{"formula": "NiAuHf₂", "sg": "Amm2, orthorhombic", "xc": "GGA-PBEsol", "average volume per atom [Å3/atom]": 17.7}
{"formula": "RuMn₄Ta", "sg": "F4̄3m, cubic", "xc": "BEEF-vdW", "average volume per atom [Å3/atom]": 12.5}